DFT results

r2SCAN+D3(BJ)-ATM run on Mg2GeSiSb4 (space group #82) finished: lowest optical phonon at the zone centre (negative if imaginary) = 50.51 cm⁻¹
HSE06 run on Zn2CoSn (space group #194) finished: lowest optical phonon at the zone centre (negative if imaginary) = 71.88 cm⁻¹